amorphous In-Ga-Zn oxide (In:Ga:Zn = 3:1:2), In atom (bonded to 5 O at 2.05 to 2.33 Å), defect-free, quenched sample 5 | r2SCAN (remark: such values missed their lab check, which had only other elements; a learned potential made the glass) | nuclear quadrupole interaction constant C_Q(¹¹⁵In) 270 MHz | η_Q 0.18
amorphous InGaZnO4 of low density (5.24 g/cm³), In atom (bonded to 4 O; 2.68 Å from the defect) at an O vacancy holding two H (charge +2; as one H on metal and a hydroxyl; the missing O was bonded to 2 Ga and 1 Zn; nearest metals Ga at 1.9 Å, Ga at 1.9 Å, Zn at 2.6 Å, In at 3.6 Å and Ga at 3.8 Å) | HSE06 on r2SCAN geometries (remark: such values missed their lab check, which had only other elements; a learned potential made the glass) | nuclear quadrupole interaction constant C_Q(¹¹⁵In) 243 MHz
amorphous In-Ga-Zn oxide (In:Ga:Zn = 3:1:1), In atom (bonded to 6 O; 3.33 Å from the defect) at an O vacancy holding one H (charge -1; as H on metal; the missing O was bonded to 3 In; nearest metals In at 1.8 Å, In at 1.9 Å, In at 2.1 Å, Ga at 3.5 Å and In at 3.7 Å) | r2SCAN (remark: such values missed their lab check, which had only other elements; a learned potential made the glass; it may ionize in a larger cell; metals trap two of the electrons, and in HSE06 such forms are almost never as stable as charge +1) | nuclear quadrupole interaction constant C_Q(¹¹⁵In) -319 MHz | η_Q 0.46
amorphous In-Ga-Zn oxide (In:Ga:Zn = 4:1:1), In atom (bonded to 5 O at 2.05 to 2.30 Å), defect-free, quenched sample 1 | LAK on r2SCAN geometries (remark: such values missed their lab check, which had only other elements; a learned potential made the glass) | nuclear quadrupole interaction constant C_Q(¹¹⁵In) 113 MHz
amorphous InGaZnO_x (In/Ga/Zn molar ratio 10/1/1), In atom (neighbours O at 2.02, 2.09, 2.10 and 2.11 Å; nearest metal Zn at 3.36 Å; 2.11 Å from the defect) at an O vacancy (charge +2; the missing O was bonded to 3 In; nearest metals In at 2.1 Å, In at 2.3 Å, In at 2.5 Å, In at 2.9 Å and In at 3.4 Å) | r2SCAN (remark: such values missed their lab check, which had only other elements; a learned potential made the glass) | nuclear quadrupole interaction constant C_Q(¹¹⁵In) 549 MHz | η_Q 0.39
amorphous In-Ga-Zn oxide (In:Ga:Zn = 5:1:6), In atom (bonded to 5 O; to 6 O without the defect; 3.27 Å from the defect) at an O vacancy holding two H (charge +2; as one H on metal and a hydroxyl; the missing O was bonded to 2 In and 1 Ga; nearest metals Ga at 1.7 Å, In at 2.1 Å, Zn at 3.2 Å, In at 3.3 Å and Zn at 3.4 Å) | LAK on r2SCAN geometries (remark: such values missed their lab check, which had only other elements; a learned potential made the glass) | nuclear quadrupole interaction constant C_Q(¹¹⁵In) -338 MHz
amorphous indium-gallium oxide (3:1 In:Ga), In atom (bonded to 6 O; 2.96 Å from the defect) at interstitial H (charge +1; as a hydroxyl; nearest metals Ga at 2.3 Å, In at 2.6 Å, In at 2.8 Å, In at 3.0 Å and In at 3.0 Å) | LAK on r2SCAN geometries (remark: such values missed their lab check, which had only other elements; a learned potential made the glass) | nuclear quadrupole interaction constant C_Q(¹¹⁵In) 258 MHz
amorphous In-Ga-Zn oxide (In:Ga:Zn = 2:1:1), In atom (bonded to 6 O at 2.13 to 2.47 Å), defect-free, quenched sample 7 | HSE06 on r2SCAN geometries (remark: such values missed their lab check, which had only other elements; a learned potential made the glass) | nuclear quadrupole interaction constant C_Q(¹¹⁵In) -187 MHz
amorphous In2O3, In atom (bonded to 4 O at 2.01 to 2.06 Å), defect-free, quenched sample 4 | HSE06 on r2SCAN geometries (remark: such values missed their lab check, which had only other elements; a learned potential made the glass) | nuclear quadrupole interaction constant C_Q(¹¹⁵In) 108 MHz
amorphous indium-zinc oxide (1:3 In:Zn), In atom (bonded to 5 O at 2.05 to 2.18 Å), defect-free, quenched sample 3 | LAK on r2SCAN geometries (remark: such values missed their lab check, which had only other elements; a learned potential made the glass) | nuclear quadrupole interaction constant C_Q(¹¹⁵In) 117 MHz
amorphous indium-gallium oxide (1:2 In:Ga), In atom (bonded to 4 O and 1 H; to 5 O without the defect; 1.98 Å from the defect) at an O vacancy holding one H (charge +1; as H on metal; the missing O was bonded to 4 In; nearest metals In at 2.1 Å, In at 2.2 Å, In at 2.3 Å, Ga at 3.3 Å and In at 3.6 Å) | LAK on r2SCAN geometries (remark: such values missed their lab check, which had only other elements; a learned potential made the glass) | nuclear quadrupole interaction constant C_Q(¹¹⁵In) -365 MHz
amorphous InGaZnO_x (In/Ga/Zn molar ratio 4/2/3), In atom (bonded to 5 O; 3.09 Å from the defect) at an O vacancy holding one H (charge +1; as H on metal; the missing O was bonded to 3 In and 1 Zn; nearest metals In at 1.9 Å, Zn at 2.0 Å, In at 2.5 Å, In at 3.1 Å and Zn at 3.5 Å) | HSE06 on r2SCAN geometries (remark: such values missed their lab check, which had only other elements; a learned potential made the glass) | nuclear quadrupole interaction constant C_Q(¹¹⁵In) -311 MHz
amorphous In-Zn oxide (In:Zn = 2:1), In atom (bonded to 5 O at 2.04 to 2.33 Å), defect-free, quenched sample 1 | HSE06 on r2SCAN geometries (remark: such values missed their lab check, which had only other elements; a learned potential made the glass) | nuclear quadrupole interaction constant C_Q(¹¹⁵In) -175 MHz